We ran r2SCAN ΔSCF on an added Al atom (bonded to 3 O at 1.79 to 1.87 Å; 3.2 Å into the monoclinic HfO2(001) from the electrode's outer plane) at Al on Hf's site (3.2 Å into the monoclinic HfO2(001) from the electrode's outer plane) in a stack of monoclinic HfO2(001) between TaN(001) electrodes (remark: atoms' shifts narrowly missed their lab check; one small model of the interface; the stack has a lower, rebuilt form; includes a wider rearrangement of the stack; atoms move off their sites; the oxide's binding energies are probably too high) and found that its Al 2p core-electron binding energy (CEBE) from the Fermi level, with one-line calibration to experiment is 74.61 eV.

We ran PBEsol ΔSCF on r2SCAN geometries on an Al atom (bonded to 6 O at 1.85 to 2.18 Å; 3.8 Å into the amorphous Al2O3 from the electrode's outer plane) in a stack of amorphous Al2O3 film with TaN(001) top and bottom electrodes (remark: atoms' shifts narrowly missed their lab check; one small model of the interface; the stack has a lower, rebuilt form; the oxide's binding energies are probably too high) and found that its Al 2p core-electron binding energy (CEBE) from the Fermi level, with one-line calibration to experiment is 75.80 eV.

When an added Al atom (bonded to 5 O at 1.84 to 1.91 Å; 0.3 Å into the amorphous In2O3 from the interface) at Al on In's site with added H (charge +1; 1.0 Å into the amorphous HfO2 from the interface) in a stack of amorphous HfO2/amorphous In2O3 heterostructure is calculated with HSE06 ΔSCF (remark: atoms' shifts narrowly missed their lab check; one small model of the interface), the Al 2p BE vs. amorphous In2O3 VBM (calibrated to one measured line) is 71.81 eV.

When an added Al atom (bonded to 4 O at 1.74 to 1.85 Å; 1.3 Å into the orthorhombic Hf0.5Zr0.5O2 from the interface) at an O vacancy with 2 Al in place of Hf and Zr beside it (charge 0; 1.1 Å into the orthorhombic Hf0.5Zr0.5O2 from the interface) in a stack of orthorhombic Hf0.5Zr0.5O2(100) on amorphous SiO2 is calculated with PBEsol ΔSCF on HSE06 geometries (remark: atoms' shifts narrowly missed their lab check; one small model of the interface; the alloy is an ordered stand-in), the core-level Al 2p binding energy (from the valence band maximum of orthorhombic Hf0.5Zr0.5O2, calibrated to one measured line) is 72.37 eV.